Calculations on an YAu3Ga2(100) slab in C2/m (7.6 Å thick) with DFT-PBEsol yield a WF of 4.52 eV.

With DFT-r2SCAN, we obtain for a slab model of the (11-20) surface of VO (vanadium monoxide) (approximately 9 Å thick, with S on the outermost O sites) (remark: doubtful: the cells may be in different spin or electronic states, so their differences needn't come from the stated change) a WF of 4.32 eV.

With r²SCAN+SOC, we obtain for a Hf3Ru2Pd(101) slab in P4/mmm (12.1 Å thick) a WF of 3.66 eV.

With DFT-r2SCAN, we obtain for a slab model of the (0001) surface of Mn3Co (approximately 8 Å thick, with Ir on the outermost Co sites) a WF of 5.27 eV.

Calculations on a BaSr2RhO5(100) slab in Immm (3.8 Å thick) with DFT-PBEsol yield a WF of 2.61 eV.

Calculations on a Zr4CrZn3(110) slab in P4/mmm (6.9 Å thick) with DFT (LDA) yield a WF of 3.62 eV.

With DFT-r2SCAN, we obtain for a La3IrPt(001) slab in C2/m (9.4 Å thick) a WF of 2.61 eV.

With BLYP, we obtain for the (100) surface of LaIrGa3 in I4mm (4.3 Å film) a WF of 3.14 eV.

With r²SCAN+SOC, we obtain for a Ca3YHf2As6(010) slab in C2/m (17.8 Å thick) a WF of 4.64 eV.

With DFT-r2SCAN, we obtain for a TaMn2Co3(010) slab in Cmmm (12.3 Å thick) a WF of 4.76 eV.

With DFT-r2SCAN, we obtain for a Ti2WCu(110) slab in P4/mmm (8.9 Å thick) a WF of 4.52 eV.

Calculations on a Mn3Fe5(11-20) slab in R-3m (3.6 Å thick) with DFT-r2SCAN (remark: not the ground state; doubtful) yield a WF of 4.44 eV.